Computed values

With r2SCAN+rVV10, we obtain for Rh1 S6 Sn2 Tl1 (Cmcm, orthorhombic) an E_form of -0.60 eV per atom.
Calculations on Ca1 F7 Ir1 (C2/m, monoclinic) with GGA-PBE yield a volume of 15.6 Å³/atom.
With r²SCAN, we obtain for As2 La1 Pt1 (Pnma, orthorhombic) a volume of 22.3 Å³/atom.
With r²SCAN, we obtain for Fe4 Mn4 N1 (I4/mmm, tetragonal) a volume of 12.2 Å³/atom.
Calculations on As2 Sr1 Zr1 (R-3m, rhombohedral) with HSE yield a volume of 24.8 Å³/atom.
With GGA-PBE, we obtain for Cs2 In1 Li1 Sb2 (Ibam, orthorhombic) a volume of 38.2 Å³/atom.
With r2SCAN+D4 with independent particles and HSE06's gap, we obtain for ScTeI (Pmmn) (gap: HSE06, wavelength: 589, thickness: 500) a high-frequency dielectric constant ε∞ in the independent-particle approximation of 7.29.
With r2SCAN+rVV10, we obtain for Bi4 O5 Te1 (C2/m, monoclinic) an E_form of -1.14 eV per atom.
Calculations on F6 Pd1 Zn1 (R-3, rhombohedral) with r²SCAN yield a bulk modulus K of 42 GPa.
Measurements on H1 Mn1 O2 (manganite, P21/c) find a density of 4.31 g/cm³. Calculations on H1 Mn1 O2 (Pmn2_1, orthorhombic) with r2SCAN+U+rVV10 yield a mass density of 4.35 g/cc and a ΔE vs. competing phases of -26 meV per atom.
With r2SCAN linear response, Monte Carlo, we obtain for Al1 As2 Li1 Mn1 (P-4m2, tetragonal) a T_N (linear response) of 452 K.
Experimentally, Al1 B2 (P6/mmm) has a formation enthalpy of -16 kcal/mol, or -0.231 eV/atom (298 K). Calculations on Al1 B2 (P6/mmm, hexagonal) with the RPA on formation and cohesion (on PBEsol's orbitals) yield a formation energy E_f at the RPA level of -0.05 eV per atom and a cohesive energy E_coh from ACFDT-RPA of 4.79 eV per atom.
Calculations on As1 Br1 Cl4 Cs2 (I4mm, tetragonal) with a fit to the RPA's screening (on r2SCAN's bands) yield a screening wavenumber of 1.20 Å⁻¹.
Calculations on TiCr2 (P6/mmm) with r²SCAN yield a mass density of 5.39 g/cc, a ΔE vs. competing phases of 303 meV per atom, an energy of cohesion of 3.58 eV per atom and a Fermi-level density of states of 1.11 per eV per atom.
With HSEsol, we obtain for Ag4 Mg1 Sn1 Te4 (P4mm, tetragonal) a computed band gap of 0.00 eV.
With r2SCAN+U, we obtain for Ca1 Cr1 Cs1 F6 (Imma, orthorhombic) a largest site-resolved magnetic moment of 2.39 μ_B, a saturation magnetization of 0.00 T and an E(lowest non-FM order) − E(FM) of -13 meV per magnetic atom.